- atomic O adsorbed on Mo(321) precovered with 6.3 Br per nm², 1.11 nm² cell: rev-vdW-DF2 minimum bond length from adsorbed-species oxygen to surface molybdenum 1.99 Å